First-principles data

When a periodically ordered alloy containing 1 C_As per 8 As lattice sites in GaAs (gallium arsenide) in F-43m (Ga<sub>8</sub>As<sub>7</sub>C (F-43m), uncharged cell, stretched in the [111] direction with all other strains free to relax) is calculated with DFT-r2SCAN, the shortest Ga-As distance (among the unstrained crystal's neighbours, at the highest stress) is 2.44 Å, the longest Ga-As distance (among the unstrained crystal's neighbours, at the highest stress) is 2.95 Å, the shortest Ga-C distance (among the unstrained crystal's neighbours, at the highest stress) is 2.05 Å and the longest Ga-C distance (among the unstrained crystal's neighbours, at the highest stress) is 2.21 Å.